Computed values

monoclinic HfO2(-111) with hydroxyl coverages of 2.3 OH/nm² (terminal) and 2.3 OH/nm² (bridging), reaction O-Hf(NMe2)3* + H2O → O-Hf(NMe2)2(OH)* + HNMe2 (co-reactant's ligand exchange; following O-H* + Hf(NMe2)4 → O-Hf(NMe2)3* + HNMe2; the grafted Hf is bonded to two O of the surface), lateral cell area of 1.31 nm² | HSE06-D3(BJ)//r2SCAN+rVV10 (remark: r2SCAN+rVV10 missed its lab check on barriers; the barrier may be largely the molecule's release from another site) | Ea from the adsorbed state: 1.45 eV | apparent activation energy (TS relative to the separated reactants): 0.19 eV | reverse reaction barrier relative to the adsorbed product state: 1.08 eV